Calculated properties

## Y3CoSi3 in #12
r²SCAN results
dNN(Co–Si): 2.35 Å
smallest silicon–silicon separation d_min: 2.49 Å
dNN(Y–Si): 2.88 Å